Computed values

With PBE, we obtain for tetragonal TaAs (I4<sub>1</sub>md) (-2.25% equibiaxial strain in (001), other strain components zero) a lowest optical phonon frequency at Γ (imaginary shown as negative) of 127.0 cm^-1.
With SevenNet-l3i5 (machine-learned potential), we obtain for CoNi4Si10 (I4/mmm) a lowest optical phonon frequency at Γ (imaginary shown as negative) of 62.45 cm^-1.
Calculations on a sheet of HfSeTe (+3% biaxial strain in its plane) with PET-OMat-S (machine-learned potential) yield a lowest optical phonon frequency at Γ (imaginary shown as negative) of 62.46 cm^-1.
With non-SCC DFTB (tight binding), we obtain for beta-Si<sub>3</sub>N<sub>4</sub> (+2.25% [0001] uniaxial strain) a lowest optical phonon frequency at Γ (imaginary shown as negative) of 132.5 cm^-1.
With SevenNet-l3i5 (machine-learned potential), we obtain for AlNbCo6 (P4/mmm) a lowest optical phonon frequency at Γ (imaginary shown as negative) of 104.1 cm^-1.
Calculations on monoclinic LiBiI<sub>4</sub> (C2/m) with PBE+D3(BJ) yield a lowest optical phonon frequency at Γ (imaginary shown as negative) of 39.34 cm^-1.
Calculations on trigonal Al<sub>4</sub>Se<sub>3</sub>S (P3m1) with PET-MAD-S 1.6+D3(BJ) (machine-learned potential) yield a lowest optical phonon frequency at Γ (imaginary shown as negative) of 22.09 cm^-1.
With PBE, we obtain for rhombohedral Al<sub>2</sub>AsSb (R3m) a lowest optical phonon frequency at Γ (imaginary shown as negative) of 60.28 cm^-1.